At the r²SCAN+SOC level, the (100) facet of Sn2PdLa (Cmcm) (11.2 Å slab) shows a workfunction of 3.73 eV. At the GGA-PBEsol level, the (11-20) facet of In3Pd2 (P-3m1) (4.5 Å slab) shows a workfunction of 4.46 eV. According to r²SCAN, the (100) surface of Ti2VGe2 (P4/mbm) (6.5 Å film) has a workfunction of 4.03 eV. According to optB86b-vdW, the (110) facet of CuCo2Ti3 (P4/mmm) (8.3 Å slab) (remark: doubtful) has a workfunction of 4.12 eV. According to AM05, the (110) facet of Cu3Au5 (P4/mmm) (8.0 Å slab) has a workfunction of 4.86 eV. At the GGA-PBEsol level, the (001) facet of PdTiSi (Pnma) (7.4 Å slab) shows a workfunction of 4.11 eV. According to rev-vdW-DF2, the (10-10) facet of hexagonal cobaltous sulfide (8.6 Å slab) has a workfunction of 5.29 eV. Experiment gives CoS (P63/mmc) a work function of 4.21 eV (powder, UPS). At the LDA level, the (11-20) facet of ZrNaS2 (R-3m) (5.4 Å slab) shows a workfunction of 3.83 eV. At the HSE06 level, the (010) facet of Hf2S3 (C2/m) (21.2 Å slab) shows a workfunction of 3.88 eV. According to HISS, the (110) facet of L21 AlCu2Ti (6.3 Å slab) has a workfunction of 4.66 eV. At the LDA level, the (11-20) facet of PtNi (P3m1) (5.3 Å slab) shows a workfunction of 5.23 eV. At the HSE06 level, the (010) facet of Ge9C (Cm) (5.8 Å slab) shows a workfunction of 4.92 eV. At the GGA-PBEsol level, the (110) facet of GaCr3C (Cmcm) (5.4 Å slab) (remark: doubtful) shows a workfunction of 4.07 eV. According to HSE06, the (100) facet of RhZrMg (P4/nmm) (13.0 Å slab) has a workfunction of 3.87 eV. At the GGA-PBEsol level, the (100) facet of PdHf2Si2 (C2/m) (13.4 Å slab) shows a workfunction of 4.23 eV. According to HSE06, the (10-10) facet of ZnMg5 (R32) (7.7 Å slab) has a workfunction of 3.65 eV. According to HSE06, the (0001) facet of Al2Ti6O (P-3m1) (4.6 Å slab) (remark: doubtful) has a workfunction of 4.67 eV. At the HSE06 level, a (100) slab of ordered Hf0.5Zr0.5Zn2 (~8 Å thick ({11-20} of the parent hexagonal lattice), outermost Zn replaced by Cd) shows a workfunction of 4.66 eV. At the r²SCAN level, a freestanding sheet of SnAsSe3 (R3m) (2L) shows a workfunction of 5.12 eV. At the GGA-PBEsol level, a (110) slab of GaHfSc2 (~9 Å thick, indexed on the ordered crystal's axes, outermost Ga replaced by In) shows a workfunction of 3.92 eV. At the rMS-RPBEl level, the (100) surface of Sc5Se4S (I4/m) (8.5 Å film) shows a workfunction of 2.60 eV. According to r²SCAN+rVV10, the (311) surface of Ni2B (Fm-3m) (8.7 Å film) has a workfunction of 4.59 eV. At the LDA+SOC level, a (001) slab of Co2Zr2Sc3 (thickness: approx. 15 Å, indexing: ordered cell) shows a workfunction of 2.93 eV. At the rev-vdW-DF2 level, the (001) facet of GaRh5Y6 (Immm) (21.7 Å slab) shows a workfunction of 3.58 eV.